Within PBEsol, the (100) face of InIr2U2 in P4/mbm (7.6 Å film) is found to have a mean distance to the nearest neighbour of 2.743 Å, a distance between the film's outermost nuclei of 6.037 Å and a shortest distance between two atoms of 2.686 Å.
Within HSE06, the (11-20) surface of In2Al2P3As in P3m1 (6.1 Å film) is found to have an electron affinity of 4.14 eV.
A (001) film of NiCo (about 8 Å thick ({10-11} on the underlying hexagonal axes), with Mn for the outermost Co) was studied in vdW-DF, where its density of states within about 0.2 eV of the Fermi level equals 1.299 states/eV per atom, its spin polarisation near the Fermi level equals -48.90 % and its largest spin moment on one atom equals 3.349 μB.
Within MACE-MPA-0 (machine-learned potential), Co3PdNi6 in P21/m (remark: without LO-TO splitting) is found to have a highest zone-center phonon of 261 cm⁻¹.
Within HSE06+D3(BJ), TiZr2Hf2Se10 in P3m1 is found to have a theoretical widest gap near the Fermi level of 0.742 eV and a theoretical gap between filled and empty levels of 0.742 eV.
Zr2Ir2Cu2AlGa in P-4m2 was studied in MACE-MPA-0 (machine-learned potential) (remark: doubtful: this method may have relaxed the cell to another structure than the given one), where its energy of mixing from ZrIrCuAl and ZrIrCuGa in the F-43m structure equals -5.713 meV/atom.
The (001) face of Ga5AuTi6 in Immm (11.8 Å film) was studied in PBEsol, where its theoretical band gap equals 0.00 eV.
Within PBEsol, MgLiH3 in R-3 (remark: without LO-TO splitting) is found to have a highest zone-center phonon of 1252 cm⁻¹.